Computed values

When NbTi2Sr3O9 (P-3m1) is calculated with r²SCAN+U (remark: metallic, and in good metals electrons carry most of the heat), the ratio of bulk to shear moduli (K/G) is 1.68, the compressional wave velocity is 7.92 km/s, the transverse wave speed cT is 4.56 km/s, the average sound velocity is 5.07 km/s, the Debye temp. is 652 K and the minimum lattice thermal conductivity is 1.8 W/m·K.
We ran r²SCAN+U on MoAlCa2O5 (Cc) and found that its ratio of bulk to shear moduli (K/G) is 2.47, its compressional wave velocity is 7.07 km/s, its transverse wave speed cT is 3.63 km/s, its average sound velocity is 4.06 km/s, its Debye temp. is 516 K and its minimum lattice thermal conductivity is 1.5 W/m·K.
We ran DFT-r2SCAN on V3Nb2Cu15S20 (P-42m) and found that its ratio of bulk to shear moduli (K/G) is 1.62, its compressional wave velocity is 4.52 km/s, its transverse wave speed cT is 2.63 km/s, its average sound velocity is 2.92 km/s, its Debye temp. is 320 K and its minimum lattice thermal conductivity is 0.74 W/m·K.
When Cs2Tb6N2Te7 (C2/m) is calculated with r²SCAN+rVV10, the ratio of bulk to shear moduli (K/G) is 2.07, the compressional wave velocity is 3.06 km/s, the transverse wave speed cT is 1.66 km/s, the average sound velocity is 1.85 km/s, the Debye temp. is 173 K and the minimum lattice thermal conductivity is 0.35 W/m·K.